{"formula": "the transition state in the aqueous oxidation of the Ge-Ge bond of Ge(SiH3)2(OH)-GeH3 (a cluster model of SiGe) by HO2⁻", "case": "3 further explicit waters, etchant at 1 mol/L, one-step oxidation; at this point: 2 Ge-O bonds form, Ge-Ge breaks, O-O breaks and H transfer", "xc": "B3LYP-D4/C-PCM", "length of the Ge–Ge bond to the leaving group [Å]": 2.659, "abs(ν_imag) [cm-1]": 485, "length of the forming Ge–O bond [Å]": 1.914, "angle θ between the incipient bond and the bond to the leaving group (LG) [degrees]": 64}
{"formula": "the second transition state in the aqueous cleavage of the Ge-Ge bond of Ge(GeH3)F2-GeH3 (a cluster model of germanium) by water", "case": "3 further explicit waters, in pure water, direct path with no adduct; at this point: H transfer", "xc": "B3LYP-D4/C-PCM", "length of the Ge–Ge bond to the leaving group [Å]": 4.325, "abs(ν_imag) [cm-1]": 719}
{"formula": "the transition state in the aqueous oxidation of the Ge-Ge bond of Ge(GeH3)2(OH)-GeH3 (a cluster model of germanium) by HO2⁻", "case": "3 further explicit waters, etchant at 1 mol/L, one-step oxidation; at this point: 2 Ge-O bonds form, Ge-Ge breaks, O-O breaks and H transfer", "xc": "B3LYP-D4/C-PCM", "length of the Ge–Ge bond to the leaving group [Å]": 2.643, "abs(ν_imag) [cm-1]": 483, "length of the forming Ge–O bond [Å]": 1.920, "angle θ between the incipient bond and the bond to the leaving group (LG) [degrees]": 65}
{"formula": "the intermediate in the aqueous cleavage of the Ge-Ge bond of Ge(GeH3)(OH)2-GeH3 (a cluster model of germanium) by two HF", "case": "3 further explicit waters, etchant at 1 mol/L, its parts already together, associative path; at this point: adduct", "xc": "B3LYP-D4/C-PCM", "length of the Ge–Ge bond to the leaving group [Å]": 2.444, "Ge–F distance to the incoming group [Å]": 1.965, "angle between the newly bound group and the leaving group at the reaction center [degrees]": 91}
{"formula": "the first transition state in the aqueous oxidation of the Ge-Ge bond of Ge(GeH3)F2-GeH3 (a cluster model of germanium) by peracetic acid", "case": "3 further explicit waters, etchant at 1 mol/L, multistep oxidation; at this point: Ge-O forms and H transfer", "xc": "B3LYP-D4/C-PCM", "length of the Ge–Ge bond to the leaving group [Å]": 2.451, "abs(ν_imag) [cm-1]": 367, "length of the forming Ge–O bond [Å]": 2.268, "angle θ between the incipient bond and the bond to the leaving group (LG) [degrees]": 84}
{"formula": "transition state in the aqueous oxidation of the Ge-Ge bond of Ge(GeH3)(OH)2-GeH3 (a cluster model of germanium) by Cl2", "case": "3 further explicit waters, etchant at 1 mol/L, one-step oxidation; at this point: 2 Ge-Cl bonds form, Ge-Ge breaks and Cl-Cl breaks", "xc": "B3LYP-D4/C-PCM", "length of the Ge–Ge bond to the leaving group [Å]": 2.658, "abs(ν_imag) [cm-1]": 192, "length of the forming Ge–Cl bond [Å]": 2.842, "angle θ between the incipient bond and the bond to the leaving group (LG) [degrees]": 61}
{"formula": "second transition state in the aqueous cleavage of the Ge-Ge bond of GeH2(GeH3)-GeH3 (a cluster model of germanium) by NH2O⁻", "case": "3 further explicit waters, etchant at 1 mol/L, direct path with no adduct; at this point: H transfer", "xc": "B3LYP-D4/C-PCM", "length of the Ge–Ge bond to the leaving group [Å]": 6.236, "abs(ν_imag) [cm-1]": 1238}
{"formula": "Ge(GeH₃)F₂–GeH₃ molecule in water", "case": "dash indicates the target bond, before onset of attack", "xc": "B3LYP-D4/C-PCM", "length of the Ge–Ge bond to the leaving group [Å]": 2.455}